DFT results

formula, symmetry, method, remark, magnetization M [μ_B/atom], experimental value
Ba2SrMg2Cu2P4, P-3m1, HSE, -, 0.0, -
Mn2C, Pnnm, r²SCAN, -, 1.8, -
Cu4Te2SeCl, I-42m, r2SCAN+rVV10, -, 0.0, -
K8H3O, R-3m, r2SCAN+rVV10, -, 0.0, -
CuBe2InSe4, I-4, HSE, -, 0.0, -
BiSc7In8F48, R-3, r2SCAN0, -, 0.0, -
CdSe, P6_3/mmc, r2SCAN+rVV10, -, 0.0, -
Al8Sb2Te9, P2_1, r²SCAN, -, 0.0, -
TeO3, Im-3, HSE, -, 0.0, -
CeNi3, Immm, r²SCAN, -, 0.0, -
MnNi, P21/m, r²SCAN, -, 0.0, -
CsB4O6, P2_1/c, r²SCAN, -, 0.0, -
NbSb2, C2/m, GGA-PBEsol, -, 0.0, -
Ba4CaLaFe6O16, P4/mmm, r2SCAN+U, -, 0.3, -
Cs3GdSc2O6, P63/mcm, r2SCANh, the magnetic order is undecided, 0.6, -
FeNiAl2, R-3m, r²SCAN, -, 0.0, -
KAg3Mg4P4O16, P6_3, r²SCAN, -, 0.0, -
AgBiS2, P4/mmm, r2SCAN+rVV10, -, 0.0, -
ThNi3, Pmma, r2SCAN+rVV10, -, 0.0, -
Ni7Rh2O10, P-1, r2SCAN+U, -, 0.1, -
RbCuZrS3, P2_1/m, r²SCAN, -, 0.0, -
Mg6Ti9N16, Cmcm, r²SCAN, -, 0.0, -
Mn3O4, I41/amd, HSE, -, 0.0, saturation moment per atom 0.267 μB (in a field of 10 kOe)
Mg7NiO8, P4/mmm, r2SCAN+U, -, 0.0, -